First-principles data

DFT-r2SCAN gives Au2CdGeS4 (Pmn21) (+1.6% biaxial strain in the (100) plane, other dimensions held) a computed minimum direct band gap of 1.686 eV.